First-principles data

[r2SCAN+rVV10] monoclinic AgKCsBr3 in P2_1/m: principal EFG component Vzz at the Cs site = -3.62 ×10²¹ V/m², quadrupole asymmetry parameter for cesium = 0.89, magnitude of the Cs quadrupole coupling constant = 0.300 MHz, highest zero-field quadrupole resonance frequency of the Cs nuclei = 0.059 MHz, principal EFG component Vzz at the K site = 0.34 ×10²¹ V/m², quadrupole asymmetry parameter for potassium = 0.31
[r2SCAN meta-GGA] Tl2B4O5(OH)4·H2O in P-1: Tl 6s electron count per atom (filled states) = 1.9, occupied Tl 6s band centre relative to the VBM = -2.22 eV, Tl 6p electron count per atom (filled states) = 0.5, occupied Tl 6p band centre relative to the VBM = -2.55 eV, H 1s electron count per atom (filled states) = 0.4, occupied H 1s band centre relative to the VBM = -6.50 eV